First-principles data

abstraction reaction Al(CH₃)₂Cl + O → Al(CH₂)(CH₃)Cl + OH in the gas phase; ωB97X-D3(BJ); reaction entropy at 298 K and 1 bar: 21.9 J/(mol K); zero-point contribution to the reaction enthalpy: -10.5 kJ/mol
adsorbate-free Ru(0001), band of the C-H stretch of CH2 bonded to three Ru (the higher in wavenumber of 2 such; one mode per cell) at the reacting site after the step Me* → CH2* + H* (earlier: Me is adsorbed alone), 1.0 nm² cell; r²SCAN+rVV10 (remark: the product may have lower forms); mean length of the stretching bonds: 1.097 Å; Cartesian force constant between the bond's two atoms (along the bond): 30.2 eV/Å²
amorphous InGaZnO4 (cooled at 3 K/ps), Zn atom (bonded to 3 O; to 4 O without the defect; 1.64 Å from the defect) at an O vacancy (charge 0; the missing O was bonded to 1 In, 1 Ga and 1 Zn; nearest metals Ga at 1.6 Å, Zn at 1.6 Å, In at 1.9 Å, Ga at 3.5 Å and Ga at 3.6 Å); HSE06 on r²SCAN geometries (remark: such values missed their lab check; a learned potential made the glass); quadrupole coupling C_Q of ⁶⁷Zn: -11.1 MHz
HfSiO4 (I41/amd), interstitial Ta; hybrid DFT (HSE06) (remark: this charge state isn't settled); distance from the Ta atom to its nearest neighbour, O (charge +5): 1.79 Å; distance from the Ta atom to its nearest neighbour, O (charge +4): 1.95 Å; distance from the Ta atom to its nearest neighbour, O (charge +3): 2.01 Å; distance from the Ta atom to its nearest neighbour, O (charge +2): 2.08 Å; distance from the Ta atom to its nearest neighbour, O (charge +1): 2.13 Å; distance from the Ta atom to its nearest neighbour, O (charge -1): 2.09 Å
interstitial H near the Al₂O₃/Si(001) interface, 0.1 Å into the Si from interface 1, the upper (001) face of Si against Al2O3, bonded to 1 O at charge +1, bonded to 1 Si at charge -1; DFT (r2SCAN) (remark: one site in one model; shallow levels aren't counted); stable charge with the Fermi level at the VBM of Si: 1 e; stable charge with the Fermi level at the CBM of Si: -1 e
α-Al2O3 (R-3c), Ge on Al's site next to Hf on Al's site, in its lowest form at each charge; DFT (r2SCAN) (remark: not checked against measurements); relaxation volume (charge 0): 19.7 Å³; slope of the formation energy with tensile biaxial strain in the (001) plane (charge 0): -549 meV/%; slope of the formation energy with tensile strain under uniaxial stress along [100] (charge 0): -194 meV/%
atom of chlorine in place of silicon at the coincidence boundary between Si-terminated (111) CoSi₂ and Ta-terminated (0001) TaN of the WC structure type, one solute atom per 0.86 nm², matched at 7:12 surface cells, rotated by 10.9°, TaN strained by -2.2% and -2.2%; DFT (r2SCAN) (remark: not checked against measurements; an idealized interface, with no sites tried inside the TaN; the conductor would break within itself first); free-surface segregation energy from a substitutional site in bulk CoSi2 (negative if bound) (solute on the CoSi2 fracture surface): -3.52 eV
one cesium atom on free-standing monolayer 1H-MoTe₂ with oxygen in place of one tellurium of the upper face; rev-vdW-DF2 on r²SCAN+rVV10 geometries (remark: the same calculation in r2SCAN+rVV10 missed its lab check); binding energy (at its deepest site, against the free atom, positive if bound): 2.23 eV; energy relative to the free atom (at the transition state for passing through): 4.61 eV; energy relative to an adatom on the pristine sheet (at its deepest site): -0.83 eV; energy relative to an adatom on the pristine sheet (at the transition state for passing through): 6.00 eV
Si(100)-(2×1), with one Cl on each dimer atom, etch step Cl2(g) → Cl (held as an anion, near the surface but with no covalent bond to it) + Cl (on the site's neighbour Si and the site's own Si), with the surface's Si-Si (the named bond) parted (the first reaction of Cl2 near the Si-Si back bond of (*Ge)(*Si)SiCl2; once the site has reacted with 1 Cl2; Ge in place of one of the site's Si neighbours), 1.18 nm² cell; HSE06-D3(BJ)//r²SCAN+rVV10 (remark: includes the strain of a crowded layer; its k-points omit Γ, so the gap may be too wide); calculated gap of the thin slab with its surface states (before the step): 1.93 eV; highest occupied level of the slab (before the step, relative to vacuum): -6.42 eV; lowest unoccupied level of the slab (before the step, relative to vacuum): -4.49 eV; calculated gap of the thin slab with its surface states (at the transition state): 1.37 eV; calculated gap of the thin slab with its surface states (with the products adsorbed): 1.51 eV
La-substituted m-phase HfO₂ (P21/c) with a La cation fraction of 6.25% and a compensating O-vacancy fraction of 1.56%, clamped to the polar phase's (111) plane at +3% biaxial strain, in its own lowest orientation, one quasi-random Hf30La2O63 cell; r²SCAN+rVV10; mean Born effective charge of La: 4.31 e; mean Born effective charge of Hf: 5.13 e; mean Born effective charge of O: -2.58 e
zinc-blende InSb (F-43m), K on In's site, with the pure elements as reservoirs; hybrid DFT (HSE06) (remark: an unsure finite-size correction; not converged with the cell's size; not checked against measurements); formation energy with Fermi level in mid gap: 2.10 eV; most stable charge with Fermi level in mid gap: 0.00 e; formation energy with Fermi level at valence band top (charge 0): 2.10 eV
amorphous In-Ga-Zn-O (In:Ga:Zn = 2:1:2), O atom (bonded to 1 Ga and 3 Zn at 1.87 to 2.18 Å), defect-free, quenched sample 7; LAK on r²SCAN geometries (remark: such values missed their lab check; a learned potential made the glass); quadrupole coupling C_Q of ¹⁷O: 3.23 MHz
elementary step SiH₄* → SiH₃* + H* at the Co/Si-terminated (110) surface of CoSi₂; optB88-vdW//rev-vdW-DF2 (remark: the same calculation in rev-vdW-DF2 missed its lab check; it probably has a faster way to split; no saddle, as the path falls straight to the products; a reactant or product has no intact minimum); energy of the proposed path's top relative to the gas-phase reactant: -0.23 eV
elementary step CCHC(O)O* + * → CCHCO* + O* on Pt(111); harmonic transition-state theory on rev-vdW-DF2 (remark: this method missed its lab check on barriers); log10 of the forward rate constant in s⁻¹ (200 °C): -0.3; log10 of the forward rate constant in s⁻¹ (300 °C): 2.0; log10 of the forward rate constant in s⁻¹ (400 °C): 3.7; log10 of the backward rate constant in s⁻¹ (300 °C, per site at unit coverages): 4.4
α-gallium nitride, In substituting for Ga paired with Mn substituting for Ga, charge +2, spin 1, about C1 symmetry, nucleus: Mn with 4 N at 1.78 to 1.82 Å, part of the defect and with the most spin; PBEsol on HSE06 geometries; net spin on the atom (in its Voronoi cell): 1.766 electrons
monoclinic zirconia, Nb substituting for Zr paired with the F interstitial, charge -2, spin 1, about C1 symmetry, nucleus: F with 3 Zr at 2.20 to 2.40 Å and 5 O at 2.30 to 2.53 Å, part of the defect, 3.28 Å from the atom with the most spin; hybrid DFT (HSE06) (remark: in a test radical the isotropic part was over 25% off the all-electron value); isotropic ¹⁹F hyperfine coupling a: 1.65 MHz; axial ¹⁹F hyperfine coupling b (A∥ = a + 2b): 2.71 MHz